compound	case	functional	remark	Bader charge of the Zr atom [e]	net Bader charge of all ligands [e]	outward atomic displacement of Zr [Å]	shortest surface bond of the Zr atom [Å]	remaining surface coordination of the Zr atom, ligands excluded
β-ZrF$_{4}$ (100) facet	top Zr atom (originally bonded to 6 F) carrying 2 hfac (the surface has 2 F fewer), 1.54 nm² slab cell	r2SCAN+rVV10	crowded by its periodic images	2.89	-1.29	0.18	2.07	5